At the RPBE level, 4-atom Zn cluster on the Rh(111) surface (unreacted with the surface) (remark: the same calculation in r2SCAN+rVV10 missed its lab check; a larger cell may hold a lower, longer shape) shows an energy of the heaped or upright form less the flat-lying form of 0.86 eV.
At the r2SCAN+rVV10 level, an adsorbed Fe3 cluster on an α-cristobalite SiO2(101) slab with areal densities of 2.4 nm⁻² for OSi(CH3)3 and 2.4 nm⁻² for OH (unreacted with the surface) (remark: this method missed its lab check; may include a change of the surface itself; an atom lies within the surface; rests on an intact structure that is metastable against reacting with the surface) shows an energy of the heaped or upright form less the flat-lying form of -0.24 eV.
At the DFT-PBEsol level, a 4-atom Zn cluster on the bare MgO(100) surface (unreacted with the surface) (remark: the same calculation in r2SCAN+rVV10 missed its lab check) shows an energy of the heaped or upright form less the flat-lying form of -0.47 eV.
At the r2SCAN+rVV10 level, Nb_2 cluster on β-Si3N4(10-10) with 4.5 NH2 and 4.5 NH groups per nm² (unreacted with the surface) (remark: this method missed its lab check; may include a change of the surface itself; rests on an intact structure that is metastable against reacting with the surface; the flat form isn't level) shows an energy of the heaped or upright form less the flat-lying form of -0.09 eV.
According to r2SCAN+rVV10, 5-atom Nb cluster on the Al(111) surface (unreacted with the surface) (remark: this method missed its lab check; rests on an intact structure that is metastable against reacting with the surface) has an energy of the heaped or upright form less the flat-lying form of 0.33 eV.
According to DFT-PBEsol, a 4-atom Mg cluster on bare rutile TiO2(110) (unreacted with the surface) (remark: the same calculation in r2SCAN+rVV10 missed its lab check; depends on the slab's thickness) has an energy of the heaped or upright form less the flat-lying form of 0.83 eV.
According to rev-vdW-DF2, W6 cluster adsorbed on the clean (-111) surface of monoclinic ZrO2 (unreacted with the surface) (remark: the same calculation in r2SCAN+rVV10 missed its lab check; rests on an intact structure that is metastable against reacting with the surface) has an energy of the heaped or upright form less the flat-lying form of -1.36 eV.
According to DFT-PBEsol, a 4-atom Re cluster on monolayer MoSe2 (unreacted with the surface) (remark: the same calculation in r2SCAN+rVV10 missed its lab check; rests on an intact structure that is metastable against reacting with the surface) has an energy of the heaped or upright form less the flat-lying form of -1.32 eV.
According to DFT-PBEsol, a cluster of 5 platinum atoms on an octahedrally coordinated (1T) PtSe2 monolayer (unreacted with the surface) (remark: the same calculation in r2SCAN+rVV10 missed its lab check; rests on an intact structure that is metastable against reacting with the surface) has an energy of the heaped or upright form less the flat-lying form of -0.63 eV.